| crystal | case | theory | remark | ΔE vs. wurtzite film [meV per formula unit] |
|---|---|---|---|---|
| layered hexagonal Al$_{0.75}$Sc$_{0.25}$N alloyed with B (8.33% of the cation sublattice), flat layers imposed | in-plane cell vectors of the wurtzite phase's (0001) plane scaled by -2% biaxial strain, one special quasi-random Al$_{32}$Sc$_{12}$B$_4$N$_{48}$ cell | r²SCAN | not checked against measurements | 298.7 |
| layered hexagonal GaN alloyed with Sc (25% of the cation sublattice), flat layers imposed | in-plane cell vectors of the wurtzite phase's (0001) plane scaled by +3% biaxial strain, one special quasi-random Ga$_{36}$Sc$_{12}$N$_{48}$ cell | GGA-PBEsol | not checked against measurements | 219.6 |
| layered hexagonal ZnO alloyed with Mg (50% of the cation sublattice), flat layers imposed | in-plane cell vectors of the wurtzite phase's (0001) plane scaled by +3% biaxial strain, one special quasi-random Zn$_{24}$Mg$_{24}$O$_{48}$ cell | r²SCAN | not checked against measurements | 32.7 |
| Zn-Si co-doped h-BN-like AlN (8.33% Zn, 8.33% Si of cation sites), constrained to be planar | in-plane cell vectors of the wurtzite phase's (0001) plane scaled by -2% biaxial strain, one special quasi-random Al$_{40}$Zn$_4$Si$_4$N$_{48}$ cell | GGA-PBEsol | not checked against measurements | 569.4 |
| layered hexagonal GaN alloyed with B (8.33% of the cation sublattice), flat layers imposed | in-plane cell vectors of the wurtzite phase's (0001) plane scaled by -3% biaxial strain, one special quasi-random Ga$_{44}$B$_4$N$_{48}$ cell | r²SCAN+rVV10 | not checked against measurements | 566.4 |
| layered hexagonal (held flat) Al0.75Sc0.25N with Ga on 16.7% of the cation sites | clamped to the wurtzite phase's (0001) plane at -1% biaxial strain, one quasi-random Al28Sc12Ga8N48 cell | r²SCAN+rVV10 | not checked against measurements | 404.2 |
| layered hexagonal GaN alloyed with La (16.7% of the cation sublattice), flat layers imposed | in-plane cell vectors of the wurtzite phase's (0001) plane scaled by -1% biaxial strain, one special quasi-random Ga$_{40}$La$_8$N$_{48}$ cell | HSE06 on r²SCAN+rVV10 geometries | not checked against measurements | 458.5 |
| layered hexagonal Al$_{0.75}$Sc$_{0.25}$N alloyed with Ga (8.33% of the cation sublattice), flat layers imposed | in-plane cell vectors of the wurtzite phase's (0001) plane scaled by +3% biaxial strain, one special quasi-random Al$_{32}$Sc$_{12}$Ga$_4$N$_{48}$ cell | r²SCAN | not checked against measurements | 136.3 |